Calculated properties

* PdCuO2 [R-3m]: AM05 calculated band gap 0.0 eV
* AgZnSbO4 [I-4]: DFT (r2SCAN) energy of formation -1.1 eV per atom